Relaxed structures from a DFT study of these cases:
- an O vacancy with added NH near the interface of amorphous HfO2 on amorphous SiO2
- an O vacancy near the interface of amorphous HfO2 on amorphous SiO2

They can include metastable forms and reference structures, such as a clean host or a free molecule. Learned potentials proposed many of the starting structures, and made any amorphous part.

A periodic cell (HHf40NO149Si35, charge +4), relaxed in r2SCAN:
226
Lattice="11 0 0 0 11 0 0 0 24.3671" pbc="T T T"
Hf 8.045 7.373 0.038
O 6.945 3.475 0.055
Si 8.07 2.295 0.159
Hf 3.275 10.703 0.198
O 1.205 3.315 0.508
O 0.894 8.55 0.523
Hf 4.305 7.544 0.814
O 7.38 1.085 1.075
O 9.315 2.9 1.063
Hf 10.593 4.644 1.077
O 6.207 8.033 1.216
Hf 10.798 10.204 1.178
O 1.586 0.236 1.333
O 8.966 8.898 1.364
Hf 7.042 9.971 1.44
O 8.744 5.95 1.465
O 3.995 0.902 1.808
O 3.45 9.271 1.805
Hf 2.337 2.115 1.891
O 0.625 5.831 2.313
O 9.786 0.369 2.406
O 3.424 6.694 2.41
O 4.072 3.382 2.577
Hf 5.614 1.964 2.784
O 0.373 2.14 2.883
O 7.287 3.12 2.915
O 0.2 9.028 2.903
O 5.709 10.808 2.932
Hf 9.127 2.049 3.127
Hf 7.858 5.101 3.111
Hf 1.606 7.579 3.139
O 1.198 3.318 3.316
O 9.71 4.22 3.274
O 7.536 9.278 3.303
Hf 9.32 8.378 3.41
Hf 3.588 10.443 3.463
O 5.961 5.634 3.586
Hf 4.034 5.165 3.669
O 2.504 1.092 3.859
O 8.025 0.746 4.334
O 8.303 6.746 4.305
Hf 0.254 5.063 4.384
O 10.877 7.122 4.435
O 2.703 8.736 4.413
O 2.161 5.92 4.518
O 5.393 1.747 4.704
Hf 6.549 10.211 4.819
Hf 1.163 1.974 5.085
O 9.987 2.358 5.134
O 4.55 10.253 5.196
O 3.886 3.918 5.309
O 9.303 9.172 5.294
O 7.523 4.478 5.439
O 6.071 8.272 5.391
O 4.439 6.345 5.544
O 0.285 0.209 5.694
Hf 6.519 6.33 5.652
O 1.265 3.905 5.762
Hf 9.18 0.369 5.982
O 10.106 5.329 6.071
Hf 4.067 8.436 6.123
Hf 9.786 7.365 6.232
Hf 4.501 2.303 6.421
Hf 8.942 3.662 6.524
O 2.476 1.669 6.632
Hf 2.766 5.204 6.555
O 7.276 10.671 6.65
O 7.983 6.881 7.031
O 8.384 1.846 7.111
O 0.434 8.098 7.101
Hf 0.759 10.126 7.289
O 2.708 9.723 7.372
O 4.872 0.6 7.522
O 3.193 7.033 7.492
O 5.951 2.887 7.773
O 9.733 10.434 7.76
O 3.447 3.749 7.921
O 5.054 8.814 7.872
O 1.248 5.577 7.953
O 0.101 3.096 8.127
O 5.791 5.833 8.112
Hf 6.798 0.93 8.165
O 8.82 4.345 8.432
Hf 1.863 2.247 8.493
O 0.862 0.518 8.735
Hf 1.646 7.498 8.73
Hf 7.758 6.136 8.944
Hf 4.03 10.35 8.948
Hf 10.783 4.773 9.149
O 9.789 6.64 9.137
Hf 5.022 4.107 9.337
Hf 4.897 7.42 9.34
O 3.325 1.252 9.534
O 0.385 9.028 9.553
O 6.093 10.529 9.575
O 8.33 1.26 9.652
O 3.156 8.513 9.674
Hf 10.035 10.901 9.748
O 6.922 7.726 9.76
O 6.908 4.708 10.17
O 3.968 5.833 10.173
O 1.741 3.445 10.399
O 1.028 6.294 10.384
O 5.726 2.5 10.456
Hf 8.017 3.048 10.594
O 9.056 9.37 10.714
O 9.971 3.767 10.824
N 3.203 3.579 10.868
Hf 10.393 7.737 10.872
Hf 7.028 9.419 11.015
O 10.702 1.001 11.187
O 5.111 8.406 11.292
O 3.94 10.647 11.306
Hf 4.063 1.69 11.398
Hf 2.484 5.4 11.651
O 8.884 6.671 11.703
Hf 0.337 2.647 11.963
O 7.194 0.045 12.114
Si 4.192 9.358 12.257
O 2.267 1.724 12.445
O 7.855 2.56 12.46
O 0.455 7.583 12.532
O 7.256 8.238 12.919
O 1.05 4.414 13.002
O 2.88 8.819 13.005
Si 7.081 1.294 13.096
O 5.418 1.711 13.156
O 3.491 6.089 13.157
Si 8.357 7.019 13.181
O 5.239 9.773 13.454
Si 1.687 1.311 13.943
O 0.267 2.075 13.867
O 7.687 5.79 13.968
O 1.44 10.751 13.976
H 5.074 1.824 14.065
Si 0.068 7.456 14.105
O 9.465 7.719 14.13
Si 6.24 8.719 14.165
O 9.641 4.153 14.345
Si 2.151 9.377 14.368
Si 0.242 4.488 14.507
Si 4.378 6.146 14.509
O 5.45 7.375 14.508
O 7.54 0.97 14.586
O 5.058 4.672 14.63
O 0.401 6.057 14.787
O 0.96 8.485 14.939
O 2.82 1.787 14.964
Si 8.36 4.824 15.105
O 7.213 9.423 15.23
O 3.269 9.572 15.494
O 7.226 3.814 15.692
Si 7.825 10.867 15.733
O 0.745 3.813 15.876
O 3.588 6.382 15.908
Si 5.623 3.9 15.955
O 5.005 2.39 16.051
O 9.384 10.914 16.156
O 8.895 5.713 16.341
Si 3.493 1.912 16.441
O 0.5 1.351 16.876
Si 3.486 9.939 17.048
O 7.008 0.245 17.059
O 3.369 0.531 17.232
Si 1.022 2.889 17.171
O 2.636 2.949 17.323
O 5.053 4.666 17.266
Si 4.351 6.144 17.334
Si 10.164 0.582 17.425
O 4.999 9.617 17.411
O 5.626 7.113 17.523
Si 9.032 5.713 17.95
O 2.529 9.059 17.988
Si 6.281 10.262 18.101
O 9.302 1.706 18.229
O 10.403 6.441 18.393
O 8.872 4.219 18.513
O 3.296 6.497 18.501
O 7.164 8.979 18.54
O 10.45 10.443 18.538
O 0.326 3.352 18.555
O 7.883 6.507 18.694
Si 6.632 7.462 18.734
Si 9.799 3.029 19.028
Si 2.692 7.893 19.102
O 5.969 0.149 19.404
O 1.276 7.606 19.745
Si 10.745 7.166 19.793
Si 9.906 10.104 20.029
O 5.954 7.189 20.177
O 9.88 8.496 20.158
O 3.671 8.446 20.291
O 8.441 10.704 20.366
Si 7.018 0.432 20.587
O 9.665 2.868 20.649
O 7.208 2.016 20.769
O 10.502 6.105 21.019
Si 4.723 7.554 21.137
O 10.924 10.802 21.104
Si 8.354 2.793 21.595
O 3.919 6.253 21.669
O 6.302 10.887 21.931
O 7.788 4.245 22.033
O 5.386 8.399 22.385
O 1.048 7.469 22.526
Si 0.391 0.282 22.552
O 0.946 1.824 22.563
Si 10.675 6.548 22.558
O 2.564 4.073 22.684
O 5.173 4.186 22.661
Si 3.845 5.101 22.808
O 8.596 1.987 23.019
Si 6.111 9.716 22.972
O 1.701 10.253 22.97
O 9.445 7.436 23.088
Si 6.663 4.514 23.172
Si 1.914 2.799 23.433
Si 1.624 8.608 23.465
O 10.773 5.334 23.648
O 6.802 6.03 23.686
O 3.22 8.608 23.775
O 7.476 9.324 23.757
O 10.379 10.961 23.752
O 3.014 1.795 24.128
O 3.868 5.869 24.235
O 5.279 10.321 24.276

A periodic cell (HHf40NO149Si35, charge +4), relaxed in r2SCAN:
226
Lattice="11 0 0 0 11 0 0 0 24.3671" pbc="T T T"
Hf 7.928 7.348 0.042
Si 7.864 2.301 0.204
Hf 3.124 10.717 0.195
O 6.912 3.656 0.281
O 0.484 8.616 0.371
O 1.065 3.239 0.607
O 6.892 1.161 0.94
Hf 4.22 7.606 0.853
O 9.23 2.728 1.01
Hf 10.517 4.668 1.042
O 8.666 5.739 1.19
Hf 10.66 10.225 1.24
O 1.452 0.167 1.29
O 6.141 8.063 1.301
O 8.897 8.62 1.448
Hf 7.179 9.996 1.515
O 3.845 0.774 1.852
O 8.977 0.124 1.994
Hf 2.116 2.025 2.029
O 3.219 9.15 1.968
O 4.084 3.24 2.368
O 0.545 5.856 2.354
Hf 5.586 1.846 2.544
O 3.342 6.649 2.465
Hf 7.707 4.86 2.785
O 7.311 2.874 2.912
O 5.703 10.702 2.91
O 0.208 1.539 2.989
O 9.681 4.188 3.04
O 0.174 9.002 2.962
Hf 9.253 1.89 3.055
O 5.811 5.418 3.346
Hf 1.643 7.569 3.311
O 1.659 3.512 3.542
Hf 3.854 4.92 3.463
Hf 9.31 8.255 3.482
O 7.622 9.322 3.457
Hf 3.644 10.366 3.517
O 2.538 0.96 3.914
O 8.143 6.617 3.86
Hf 0.213 4.89 4.277
O 8.354 0.666 4.484
O 10.871 7.031 4.549
O 5.548 1.554 4.592
O 2.15 5.846 4.628
O 2.783 8.676 4.641
Hf 6.592 10.353 4.844
Hf 1.121 1.935 4.951
O 10.163 2.782 5.002
O 3.986 3.854 5.224
O 7.477 4.447 5.161
Hf 6.651 6.342 5.273
O 6.149 8.35 5.416
O 4.569 10.293 5.37
O 4.569 6.381 5.532
O 9.31 8.926 5.508
O 0.282 0.201 5.632
O 1.379 3.789 6.037
O 10.13 5.21 6.056
Hf 4.628 2.2 6.213
Hf 4.275 8.411 6.204
Hf 9.277 10.989 6.151
Hf 8.829 3.621 6.319
Hf 3.019 5.29 6.479
Hf 10.06 7.263 6.458
O 2.533 1.416 6.588
O 7.305 10.64 6.731
O 8.017 6.672 6.847
O 8.716 1.742 7.063
O 0.661 8.432 7.062
O 6.215 2.865 7.339
O 0.748 3.319 7.269
Hf 1.189 10.434 7.274
O 1.238 5.887 7.545
O 3.503 6.94 7.67
O 3.669 3.784 7.759
O 4.84 0.808 7.873
O 2.891 9.509 7.94
O 10.229 10.494 7.919
O 5.202 8.746 8.107
Hf 7.107 1.1 8.235
O 9.062 4.239 8.294
O 5.856 5.7 8.262
Hf 2.329 2.298 8.489
Hf 1.784 7.608 8.616
Hf 10.991 4.777 8.766
Hf 7.847 6.053 8.839
O 9.851 6.783 8.791
O 1.316 0.598 8.949
Hf 5.406 3.814 9.227
Hf 4.521 10.382 9.155
Hf 4.993 7.21 9.358
O 6.537 10.498 9.468
O 8.804 1.141 9.581
O 1.109 3.327 9.664
O 6.519 2.235 9.839
O 0.641 8.968 9.804
O 3.786 2.424 9.873
O 6.97 7.566 9.855
Hf 10.433 10.903 9.919
O 0.942 6.171 10.039
O 7.239 4.588 10.067
O 3.129 7.433 10.192
Hf 8.36 2.928 10.56
O 4.366 5.295 10.625
Hf 10.447 7.568 10.675
O 9.268 9.345 10.716
O 10.056 4.1 10.848
O 5.011 8.886 10.98
Hf 7.255 9.409 10.979
O 4.038 0.114 11.164
O 10.828 1.277 11.288
N 4.98 4.204 11.393
Hf 0.549 3.041 11.646
Hf 2.523 6.074 11.622
O 8.87 6.65 11.556
Hf 3.917 2.353 11.856
O 2.287 4.123 11.918
H 5.734 4.619 11.933
Si 4.184 9.79 12.139
O 7.254 10.965 12.152
O 0.699 7.057 12.301
O 7.959 2.499 12.387
O 2.166 1.657 12.577
O 2.731 9.44 12.792
O 5.467 1.845 12.91
O 7.246 8.164 12.879
Si 7.012 1.33 13.012
Si 8.356 6.921 13.054
O 3.433 6.607 13.273
O 5.209 9.766 13.404
O 0.418 2.793 13.93
O 7.663 5.723 13.872
Si 0.211 7.062 13.876
O 9.641 7.458 13.892
Si 1.518 1.492 14.056
Si 6.26 8.765 14.128
Si 1.938 9.576 14.241
O 1.034 10.955 14.195
O 0.436 5.513 14.356
O 7.432 1.072 14.549
O 1.023 8.274 14.542
Si 4.266 6.403 14.64
O 4.75 4.841 14.707
O 5.522 7.456 14.682
O 9.317 3.949 14.778
Si 10.905 4.069 14.928
O 2.58 1.926 15.144
O 7.288 9.51 15.105
Si 8.1 4.915 15.236
O 2.996 9.685 15.431
Si 7.788 10.977 15.669
O 6.905 4.045 15.851
Si 5.303 4.037 16.032
O 3.436 6.667 16.007
O 9.351 0.072 16.102
O 4.806 2.511 16.198
O 8.667 5.944 16.344
O 0.418 3.884 16.413
Si 3.344 1.958 16.587
Si 3.431 9.96 16.965
O 7.026 0.246 17.057
O 0.41 1.341 17.096
O 5.004 9.69 17.056
O 3.279 0.528 17.278
O 4.715 4.794 17.337
Si 9.99 0.627 17.498
Si 4.039 6.259 17.474
Si 0.904 2.834 17.569
O 2.509 2.931 17.573
O 5.256 7.228 17.852
Si 8.857 5.845 17.961
O 2.622 9.072 18.02
Si 6.189 10.245 17.991
O 9.126 1.782 18.252
O 8.939 4.314 18.407
O 10.149 6.708 18.381
O 7.029 8.957 18.509
O 2.901 6.484 18.59
O 10.15 10.444 18.583
O 7.584 6.4 18.735
Si 6.45 7.492 18.889
O 0.228 3.189 18.982
Si 9.607 3.06 19.135
Si 2.519 7.959 19.194
O 5.739 0.073 19.303
O 1.021 7.938 19.711
Si 10.544 7.332 19.82
Si 9.634 10.172 20.103
O 9.601 8.569 20.29
O 5.92 7.345 20.405
O 3.507 8.354 20.434
O 8.169 10.78 20.392
Si 6.684 0.377 20.578
O 9.225 2.912 20.695
O 6.773 1.97 20.823
O 10.417 6.156 20.948
O 10.653 10.909 21.139
Si 4.592 7.509 21.298
Si 7.918 2.775 21.626
O 3.875 6.124 21.723
O 5.986 10.695 21.87
O 7.415 4.239 22.093
Si 10.58 6.528 22.52
O 0.93 7.489 22.473
Si 0.212 0.324 22.583
O 0.777 1.86 22.597
O 5.159 8.293 22.636
O 2.374 4.074 22.783
O 1.527 10.279 22.898
O 8.201 1.964 23.027
O 4.939 4.087 22.995
Si 3.657 5.078 22.951
O 9.279 7.322 23.037
Si 5.942 9.659 23.072
Si 6.434 4.561 23.341
Si 1.398 8.662 23.437
Si 1.767 2.768 23.509
O 10.776 5.311 23.581
O 10.244 0.022 23.819
O 6.519 6.099 23.758
O 7.376 9.356 23.789
O 2.957 8.649 23.903
O 2.882 1.749 24.137
O 3.626 5.949 24.309
O 5.098 10.249 24.345

A periodic cell (HHf40NO149Si35, charge +4), relaxed in r2SCAN:
226
Lattice="11 0 0 0 11 0 0 0 24.3671" pbc="T T T"
Hf 8.03 7.296 0.059
Si 8.025 2.256 0.186
O 7.019 3.559 0.209
Hf 3.206 10.649 0.225
O 0.715 8.546 0.423
O 1.18 3.223 0.538
Hf 4.338 7.506 0.83
O 7.062 1.1 0.913
O 9.355 2.707 1.043
Hf 10.615 4.629 1.075
O 8.747 5.667 1.238
Hf 10.761 10.147 1.202
O 6.249 7.999 1.255
O 1.521 0.165 1.355
O 9.024 8.581 1.43
Hf 7.288 9.95 1.494
O 3.898 0.752 1.876
O 3.299 9.11 1.93
O 9.125 0.08 2.01
Hf 2.216 2.079 1.992
O 4.207 3.214 2.329
O 0.558 5.939 2.322
O 3.436 6.566 2.41
Hf 5.691 1.806 2.457
O 7.414 2.85 2.885
Hf 7.803 4.841 2.861
O 5.775 10.614 2.855
O 0.31 1.659 3.029
O 0.252 9.019 2.953
Hf 9.302 1.841 3.06
O 9.785 4.116 3.181
Hf 1.759 7.609 3.183
O 1.795 3.639 3.33
O 5.866 5.377 3.381
O 7.667 9.22 3.388
Hf 3.854 4.827 3.504
Hf 9.408 8.249 3.506
Hf 3.716 10.368 3.494
O 8.235 6.58 3.922
O 2.778 1.105 4.126
Hf 0.31 5.046 4.289
O 8.288 0.588 4.422
O 5.623 1.519 4.436
O 2.861 8.69 4.53
O 2.212 5.962 4.566
O 10.945 7.103 4.599
Hf 6.69 10.233 4.802
Hf 1.108 2.063 4.915
O 9.94 2.378 5.23
O 7.43 4.396 5.212
Hf 6.59 6.307 5.236
O 3.832 3.709 5.272
O 4.636 10.334 5.324
O 6.119 8.291 5.353
O 0.259 0.194 5.506
O 9.25 8.919 5.485
O 4.563 6.249 5.641
O 1.202 3.886 5.797
Hf 4.319 1.76 5.867
O 10.022 5.242 5.954
Hf 9.266 0.447 6.163
Hf 4.226 8.316 6.21
Hf 8.82 3.7 6.343
Hf 9.948 7.3 6.433
Hf 2.768 5.195 6.457
O 2.253 1.468 6.662
O 7.391 10.643 6.712
O 7.906 6.613 6.916
O 5.747 2.709 7.116
Hf 1.156 10.518 7.14
O 0.394 8.515 7.194
O 8.389 1.919 7.278
O 2.781 9.391 7.351
O 4.669 0.581 7.614
O 1.023 5.882 7.625
O 3.332 6.832 7.716
O 3.293 3.844 7.908
O 10.356 10.944 7.956
O 5.066 8.701 8.052
Hf 6.707 0.893 8.164
O 8.932 4.265 8.395
O 0.374 3.013 8.482
O 5.737 5.56 8.54
Hf 2.164 2.262 8.599
Hf 1.638 7.682 8.585
Hf 5.168 3.65 8.717
Hf 7.723 6.12 8.903
O 1.988 0.291 8.968
Hf 10.896 4.853 9.04
O 9.709 6.761 8.993
Hf 3.97 10.238 8.994
O 6.628 2.523 9.531
Hf 4.738 7.231 9.527
O 8.413 0.738 9.563
O 6 10.571 9.589
O 3.984 2.203 9.742
O 6.852 7.629 9.811
O 3.083 8.489 9.768
O 0.404 9.064 9.852
Hf 8.561 2.784 10.036
Hf 10.183 10.83 9.951
O 0.946 6.369 10.195
O 1.976 3.717 10.415
O 7.5 4.685 10.469
O 3.676 5.942 10.712
O 10.127 4.082 10.806
Hf 10.336 7.636 10.805
O 9.056 9.3 10.755
Hf 7.022 9.468 10.927
O 10.469 1.502 11.014
O 5.062 8.581 11.24
H 7.81 5.13 11.274
O 3.83 10.848 11.261
N 2.799 3.866 11.354
Hf 4.027 1.85 11.684
O 8.78 6.68 11.738
Hf 2.135 5.848 12.004
O 7.262 0.019 12.106
O 8.276 2.488 12.188
Si 4.109 9.514 12.177
O 2.249 1.939 12.476
Hf 10.307 2.895 12.513
O 0.466 7.196 12.533
O 5.691 2.062 12.678
Si 7.173 1.42 12.882
O 7.097 8.278 12.904
O 2.793 8.867 12.852
O 0.75 4.385 13.235
Si 8.228 7.11 13.178
O 5.089 9.908 13.433
O 3.174 6.276 13.561
Si 1.672 1.503 13.941
O 0.101 1.813 13.93
O 7.631 5.869 14.015
O 9.404 7.851 14.005
O 1.937 10.949 14.034
Si 10.973 7.499 14.082
Si 6.115 8.863 14.146
Si 2.185 9.413 14.29
O 7.588 1.18 14.428
O 9.535 4.164 14.417
O 5.342 7.534 14.606
O 0.771 8.752 14.627
Si 4.262 6.308 14.75
Si 0.129 4.643 14.755
O 4.967 4.842 14.776
O 2.6 2.261 14.998
O 0.249 6.221 15.004
O 7.149 9.633 15.101
Si 8.218 4.886 15.178
O 3.168 9.207 15.525
Si 7.777 0.073 15.607
O 7.11 3.863 15.736
Si 5.506 3.967 16.05
O 9.324 0.036 16.091
O 0.56 3.904 16.091
O 4.878 2.48 16.167
O 3.525 6.47 16.174
Si 3.356 1.996 16.418
O 8.817 5.754 16.385
O 3.173 0.471 16.869
O 6.98 0.432 16.957
O 0.404 1.394 16.952
Si 3.477 9.895 16.962
O 5.045 9.779 17.181
Si 0.93 2.898 17.329
Si 10.044 0.632 17.433
O 5.053 4.734 17.413
O 2.538 2.905 17.482
Si 4.328 6.189 17.557
O 5.547 7.232 17.672
Si 8.969 5.771 18.007
Si 6.286 10.39 17.973
O 2.712 9.106 18.129
O 9.175 1.761 18.226
O 10.36 6.485 18.392
O 7.182 9.103 18.404
O 10.296 10.466 18.524
O 8.794 4.279 18.563
O 0.227 3.341 18.71
O 7.834 6.601 18.733
O 3.299 6.507 18.752
Si 6.634 7.626 18.79
Si 9.67 3.047 19.086
O 5.916 0.172 19.328
Si 2.7 7.946 19.265
O 1.198 7.749 19.714
Si 10.701 7.21 19.801
Si 9.811 10.117 20.039
O 9.784 8.506 20.162
O 6.001 7.474 20.268
O 8.353 10.72 20.392
Si 6.891 0.371 20.598
O 3.588 8.419 20.551
O 9.487 2.832 20.682
O 7.019 1.955 20.853
O 10.501 6.099 20.983
O 10.853 10.803 21.095
Si 4.741 7.53 21.272
Si 8.187 2.743 21.633
O 4.07 6.107 21.665
O 6.165 10.684 21.869
O 7.671 4.207 22.086
Si 0.364 0.248 22.547
Si 10.671 6.494 22.545
O 1.034 7.434 22.482
O 0.926 1.787 22.559
O 5.354 8.258 22.615
O 2.546 4.011 22.721
O 5.124 4.038 22.857
Si 3.835 5.023 22.861
O 1.678 10.215 22.921
O 8.462 1.929 23.033
O 9.394 7.323 23.058
Si 6.071 9.649 23.068
Si 6.607 4.497 23.276
Si 1.561 8.585 23.438
Si 1.905 2.722 23.461
O 10.85 5.282 23.621
O 6.674 6.026 23.721
O 7.493 9.331 23.806
O 10.379 10.927 23.765
O 3.127 8.568 23.864
O 2.988 1.7 24.145
O 3.801 5.865 24.239
O 5.188 10.258 24.307

A periodic cell (HHf40NO149Si35, charge +3, net moment 1 μB), relaxed in r2SCAN:
226
Lattice="11 0 0 0 11 0 0 0 24.3671" pbc="T T T"
Hf 8.044 7.345 0.075
Si 7.996 2.31 0.223
O 7.007 3.626 0.203
Hf 3.22 10.678 0.273
O 0.743 8.581 0.464
O 1.18 3.251 0.566
O 7.03 1.161 0.946
Hf 4.338 7.543 0.883
O 9.33 2.762 1.078
Hf 10.611 4.651 1.111
Hf 10.757 10.183 1.231
O 8.744 5.708 1.256
O 6.251 8.03 1.275
O 1.518 0.201 1.384
O 9.021 8.634 1.447
Hf 7.274 10.002 1.509
O 3.901 0.797 1.912
O 3.333 9.176 1.942
O 9.112 0.129 2.01
Hf 2.212 2.111 2.042
O 0.547 5.961 2.35
O 4.194 3.258 2.4
O 3.404 6.615 2.434
Hf 5.674 1.851 2.545
O 7.399 2.893 2.917
Hf 7.793 4.885 2.874
O 5.78 10.681 2.893
O 0.228 9.051 2.981
O 0.293 1.689 3.06
Hf 9.297 1.878 3.092
O 9.77 4.15 3.212
Hf 1.712 7.627 3.22
O 1.766 3.669 3.371
O 5.863 5.428 3.371
O 7.656 9.263 3.397
Hf 9.384 8.282 3.54
Hf 3.698 10.417 3.539
Hf 3.86 4.908 3.552
O 8.22 6.61 3.942
O 2.741 1.135 4.134
Hf 0.301 5.059 4.334
O 8.289 0.624 4.449
O 5.591 1.562 4.532
O 2.821 8.733 4.53
O 2.192 5.991 4.591
O 10.932 7.119 4.617
Hf 6.68 10.257 4.833
Hf 1.115 2.096 4.962
O 7.391 4.415 5.216
O 9.928 2.406 5.259
O 3.83 3.771 5.304
Hf 6.587 6.333 5.276
O 6.123 8.305 5.349
O 4.636 10.312 5.336
O 0.274 0.244 5.544
O 9.265 8.966 5.498
O 4.537 6.274 5.566
O 1.199 3.919 5.837
Hf 4.343 1.915 6.005
O 9.991 5.242 5.994
Hf 9.277 0.454 6.192
Hf 4.208 8.335 6.179
Hf 8.772 3.707 6.347
Hf 2.772 5.208 6.501
Hf 9.984 7.337 6.469
O 2.28 1.55 6.727
O 7.402 10.664 6.718
O 7.94 6.696 6.897
O 0.389 8.611 7.197
Hf 1.211 10.629 7.186
O 8.413 1.933 7.349
O 5.741 2.795 7.272
O 2.77 9.412 7.359
O 0.975 5.984 7.528
O 4.667 0.614 7.653
O 3.321 6.868 7.661
O 3.355 3.882 7.974
O 5.069 8.712 7.991
O 10.389 10.986 7.984
Hf 6.683 0.894 8.189
O 5.781 5.652 8.33
O 8.862 4.292 8.382
O 0.446 3.094 8.498
Hf 1.642 7.731 8.537
Hf 2.231 2.358 8.781
Hf 10.844 4.894 8.948
Hf 7.731 6.163 8.863
O 9.723 6.819 8.934
O 2.041 0.352 9.009
Hf 5.236 3.781 8.956
Hf 3.994 10.231 8.994
Hf 4.771 7.237 9.459
O 6.04 10.494 9.537
O 8.408 0.654 9.555
O 6.626 2.417 9.595
O 6.863 7.646 9.783
O 3.109 8.456 9.758
O 4.024 2.301 9.893
O 0.441 9.048 9.871
Hf 8.569 2.708 9.967
Hf 10.19 10.8 9.958
O 0.977 6.301 10.086
O 7.18 4.656 10.314
O 3.831 5.732 10.43
O 10.029 4.125 10.707
O 1.915 3.587 10.763
Hf 10.399 7.59 10.811
O 9.087 9.249 10.757
O 10.425 1.553 10.892
Hf 7.056 9.454 10.918
O 3.979 10.782 11.123
H 7.18 4.959 11.23
O 5.077 8.48 11.262
Hf 2.275 5.612 11.727
O 8.797 6.63 11.651
Hf 3.993 1.753 11.825
N 2.872 3.611 11.752
O 7.309 0.024 12.071
O 8.246 2.498 12.132
Si 4.149 9.505 12.135
Hf 10.29 2.929 12.42
O 0.603 7.027 12.441
O 2.294 1.161 12.574
O 5.697 2.021 12.753
Si 7.193 1.407 12.872
O 7.212 8.297 12.871
O 2.773 9.128 12.875
Si 8.35 7.128 13.108
O 0.704 4.264 13.226
O 3.245 6.336 13.278
O 5.179 9.911 13.351
O 0.015 1.735 13.769
O 9.608 7.902 13.793
Si 1.514 1.21 13.98
O 7.755 5.945 14.026
Si 0.12 7.32 13.986
Si 6.169 8.843 14.074
O 7.628 1.133 14.414
O 9.462 4.028 14.377
Si 2.204 9.373 14.392
Si 4.253 6.314 14.526
O 5.378 7.504 14.453
O 1.382 10.726 14.544
O 4.923 4.83 14.578
Si 0.055 4.489 14.715
O 1.113 8.277 14.742
O 2.465 2.1 14.939
O 0.067 6.057 14.955
Si 8.218 4.847 15.141
O 7.147 9.585 15.109
O 3.376 9.346 15.484
Si 7.748 0.04 15.612
O 7.04 3.859 15.602
Si 5.435 3.971 15.87
O 4.795 2.493 15.983
O 3.531 6.515 15.963
O 0.459 3.791 16.077
O 9.268 0.003 16.171
Si 3.299 1.99 16.33
O 8.807 5.609 16.419
O 6.866 0.396 16.915
O 3.22 0.513 16.933
O 0.391 1.331 17.006
Si 3.463 9.933 16.995
O 4.976 4.744 17.226
Si 0.903 2.85 17.325
O 2.514 2.927 17.396
Si 4.326 6.234 17.355
Si 10.028 0.586 17.491
O 5.609 7.199 17.502
O 4.953 9.724 17.484
Si 8.949 5.699 18.032
O 2.526 9.112 18.015
Si 6.286 10.385 18.033
O 9.179 1.716 18.311
O 10.333 6.424 18.426
O 7.202 9.088 18.395
O 3.31 6.567 18.559
O 10.296 10.417 18.571
O 0.236 3.316 18.716
O 8.779 4.233 18.66
O 7.814 6.571 18.705
Si 6.615 7.599 18.699
Si 9.695 3.015 19.145
Si 2.662 7.951 19.147
O 6.017 0.213 19.377
O 1.212 7.647 19.696
Si 10.703 7.158 19.821
O 5.925 7.421 20.149
Si 9.845 10.084 20.097
O 9.824 8.473 20.21
O 3.57 8.453 20.411
O 8.397 10.687 20.486
Si 6.968 0.418 20.652
O 7.12 2.007 20.848
O 9.582 2.83 20.754
O 10.517 6.078 21.032
O 10.907 10.791 21.122
Si 4.703 7.581 21.186
Si 8.258 2.781 21.679
O 4.005 6.194 21.669
O 6.204 10.822 21.942
O 7.74 4.252 22.104
O 1.044 7.472 22.508
O 5.353 8.366 22.475
Si 0.401 0.268 22.574
O 0.958 1.81 22.586
Si 10.688 6.52 22.58
O 2.572 4.048 22.762
O 5.161 4.128 22.782
Si 3.851 5.086 22.861
O 1.712 10.241 22.96
O 8.469 1.964 23.083
O 9.419 7.366 23.084
Si 6.071 9.699 23.058
Si 6.636 4.562 23.255
Si 1.927 2.755 23.499
Si 1.585 8.61 23.474
O 10.866 5.319 23.664
O 6.705 6.097 23.681
O 7.481 9.352 23.81
O 10.401 10.944 23.779
O 3.153 8.578 23.886
O 3.006 1.736 24.184
O 3.859 5.899 24.257
O 5.195 10.268 24.322
